Computed values

[PBEsol on HSE06 geometries] monoclinic HfO₂, zirconium-lanthanum pair (Zr_{Hf}–La_{Hf}), charge +1, spin 1, about C1 symmetry, nucleus: O with 1 Zr at 2.05 Å, 1 Hf at 2.22 Å, 1 O at 2.29 Å and 1 La at 2.34 Å, with the most spin: ¹⁷O Fermi contact term = -18.4 MHz, ¹⁷O anisotropic hfi parameter (A∥ − a)/2 = -29.6 MHz, quadrupolar coupling constant χ of oxygen-17 = -6.19 MHz, net unpaired spin inside the atomic Voronoi polyhedron = 0.391 electrons
[DD-PBE0 on HSE06 geometries] monoclinic ZrO₂ [P2₁/c], substitutional manganese on the zirconium site, charge +2, spin 1/2, about C1 symmetry, nucleus: O with 1 Mn at 2.00 Å and 2 Zr at 2.33 to 2.50 Å, 2.0 Å from the atom with the most spin (remark: the ground state is unsure; may be spin-contaminated): ¹⁷O Fermi contact term = 54.4 MHz, ¹⁷O anisotropic hfi parameter (A∥ − a)/2 = 124 MHz, quadrupolar coupling constant χ of oxygen-17 = -13.3 MHz, net unpaired spin inside the atomic Voronoi polyhedron = -0.921 electrons
[DD-PBE0 on HSE06 geometries] α-quartz SiO₂ [P3₂21], sodium-carbon pair (Naᵢ–C_{Si}), charge 0, spin 1/2, about C1 symmetry, nucleus: O with 1 C at 1.38 Å, 1 Si at 1.65 Å and 1 Na at 2.28 Å, 1.38 Å from the atom with the most spin: ¹⁷O Fermi contact term = -12.8 MHz, ¹⁷O anisotropic hfi parameter (A∥ − a)/2 = -15.2 MHz, quadrupolar coupling constant χ of oxygen-17 = -9.18 MHz, net unpaired spin inside the atomic Voronoi polyhedron = 0.076 electrons
[r²SCAN on HSE06 geometries] monoclinic Ga₂O₃, oxygen-germanium pair (Oᵢ–Ge_{Ga}), charge 0, spin 1/2, on the Ga site with 4 O at a mean 1.84 Å, about C1 symmetry, nucleus: O with 3 Ga at 1.86 to 1.95 Å and 1 O at 2.00 Å, 2.0 Å from the atom with the most spin (remark: this charge is never the stable one; in a test radical the isotropic part was over 25% off the all-electron value): ¹⁷O Fermi contact term = -93.3 MHz, ¹⁷O anisotropic hfi parameter (A∥ − a)/2 = -56.9 MHz
[PBEsol on HSE06 geometries] ZrSiO₄ [I4₁/amd], phosphorus-nitrogen pair (P_{Si}–N_{O}), charge -1, spin 1/2, about C1 symmetry, nucleus: O with 1 Si at 1.61 Å and 2 Zr at 2.19 to 2.22 Å, 2.22 Å from the atom with the most spin (remark: this charge is never the stable one): ¹⁷O Fermi contact term = 5.10 MHz, ¹⁷O anisotropic hfi parameter (A∥ − a)/2 = -0.77 MHz, net unpaired spin inside the atomic Voronoi polyhedron = 0.025 electrons
[PBEsol on HSE06 geometries] HfZrO₄ [Pc], silicon-carbon pair (Si_{Hf}–C_{O}), polar orthorhombic phase, Hf and Zr in alternate (001) planes, charge -1, spin 1/2, on the O site with 2 Hf and 2 Zr at a mean 2.19 Å, about C1 symmetry, nucleus: O with 2 Zr at 2.03 to 2.12 Å and 1 Hf at 2.04 Å, 2.48 Å from the atom with the most spin (remark: this charge is never the stable one): ¹⁷O Fermi contact term = -35.9 MHz, ¹⁷O anisotropic hfi parameter (A∥ − a)/2 = -10.6 MHz, quadrupolar coupling constant χ of oxygen-17 = -1.13 MHz, net unpaired spin inside the atomic Voronoi polyhedron = 0.074 electrons
[DD-PBE0 on HSE06 geometries] bixbyite In₂O₃ [Ia-3], oxygen-gallium pair (Oᵢ–Ga_{In}), charge +1, spin 1/2, on the In site with 6 O at a mean 2.19 Å, about C1 symmetry, nucleus: O with 1 O at 1.32 Å, 1 Ga at 2.01 Å and 1 In at 2.43 Å, part of the defect and with the most spin: ¹⁷O Fermi contact term = -47.2 MHz, ¹⁷O anisotropic hfi parameter (A∥ − a)/2 = -99.1 MHz, quadrupolar coupling constant χ of oxygen-17 = 14.4 MHz, net unpaired spin inside the atomic Voronoi polyhedron = 0.559 electrons
[PBEsol on HSE06 geometries] sapphire (Al₂O₃), substitutional osmium on the aluminum site, charge +1, spin 1, about C1 symmetry, nucleus: O with 3 Al at 1.90 to 2.07 Å and 1 Os at 1.98 Å, 1.98 Å from the atom with the most spin (remark: not fully relaxed): ¹⁷O Fermi contact term = -1.68 MHz, ¹⁷O anisotropic hfi parameter (A∥ − a)/2 = 3.71 MHz, net unpaired spin inside the atomic Voronoi polyhedron = 0.098 electrons
[DD-PBE0 on HSE06 geometries] hafnon (HfSiO₄), phosphorus-boron pair (P_{Si}–B_{Si}), charge -1, spin 1/2, about C1 symmetry, nucleus: O with 1 P at 1.60 Å and 2 Hf at 2.21 to 2.28 Å, 1.6 Å from the atom with the most spin (remark: this charge is never the stable one): ¹⁷O Fermi contact term = -15.6 MHz, ¹⁷O anisotropic hfi parameter (A∥ − a)/2 = -3.85 MHz, quadrupolar coupling constant χ of oxygen-17 = -5.78 MHz, net unpaired spin inside the atomic Voronoi polyhedron = 0.023 electrons
[DFT-HSE06] anatase TiO₂, substitutional chromium on the titanium site, charge 0, spin 1, about C2v symmetry, nucleus: O with 2 Ti at 1.88 to 1.89 Å and 1 Cr at 2.06 Å, 2.06 Å from the atom with the most spin: ¹⁷O Fermi contact term = 0.37 MHz, ¹⁷O anisotropic hfi parameter (A∥ − a)/2 = -1.91 MHz, quadrupolar coupling constant χ of oxygen-17 = 1.95 MHz, nuclear quadrupole coupling asymmetry η = 0.04, net unpaired spin inside the atomic Voronoi polyhedron = 0.006 electrons, l = 1 component of the spin population in the atom's PAW sphere = -0.002 electrons
[DD-PBE0 on HSE06 geometries] periclase (MgO), nitrogen-boron pair (N_{O}–B_{Mg}), charge -1, spin 1/2, about Cs symmetry, nucleus: O with 1 B at 1.50 Å and 5 Mg at 2.10 to 2.35 Å, 1.5 Å from the atom with the most spin (remark: this charge is never the stable one): ¹⁷O Fermi contact term = -92.6 MHz, ¹⁷O anisotropic hfi parameter (A∥ − a)/2 = -8.02 MHz, quadrupolar coupling constant χ of oxygen-17 = -3.89 MHz, net unpaired spin inside the atomic Voronoi polyhedron = 0.055 electrons
[DD-PBE0 on HSE06 geometries] hexagonal La₂O₃ [P-3m1], silicon-germanium pair (Si_{La}–Ge_{La}), charge +1, spin 1/2, about C1 symmetry, nucleus: O with 1 Si at 1.67 Å and 2 La at 2.42 to 2.43 Å, 2.77 Å from the atom with the most spin (remark: this charge is never the stable one): ¹⁷O Fermi contact term = -37.7 MHz, ¹⁷O anisotropic hfi parameter (A∥ − a)/2 = -6.18 MHz, quadrupolar coupling constant χ of oxygen-17 = -2.21 MHz, net unpaired spin inside the atomic Voronoi polyhedron = 0.050 electrons